Calculated properties

Within DFT-HSE06, Li2ScNpS4 (P2/m) is found to have a theoretical band gap of 0.7 eV.
rhombohedral K4Pu3SbS8 (R-3m, #166) was studied in DFT-HSE06, where its theoretical band gap equals 2.4 eV.